Calculated properties

* CrSBr (Pmmn), sheet, 2 layers: LDA E_vac − E_VBM 5.9 eV
* Ge2Sb2Te5 (Cm, No. 8), (010) surface, 6.0 Å film: PBEsol E_vac − E_VBM 4.4 eV
* Si2GeSn (P3m1), (11-20) surface, 6.2 Å film, hydrogen-capped: PBE E_vac − E_VBM 5.1 eV
* CaLiAs (P-62m, No. 189), (10-10) surface, 12.4 Å film: HSE06@PBE E_vac − E_VBM 3.3 eV
* BiSbSeTe2, point defect Sb_Bi[0] (next to 3 Se and 3 Te) in a sheet, 20-atom cell: PBE (remark: doubtful) E_vac − E_VBM 5.7 eV
* GaNbO4 (Cmmm, No. 65), (010) surface, 13.4 Å film: RPBE E_vac − E_VBM 7.0 eV
* Al2BN3, 2D sheet: PBEsol E_vac − E_VBM 5.4 eV
* karrooite (MgTi2O5) (Cmcm, No. 63), (001) surface, 14.8 Å film: LDA E_vac − E_VBM 6.4 eV